crystal, symmetry, method, average DOS within approximately ±0.2 eV of the Fermi level [states/eV per atom], ⟨v_F⟩ [10⁵ m/s]
rhombohedral PbTh, #166, r2SCAN, 0.754, 5.143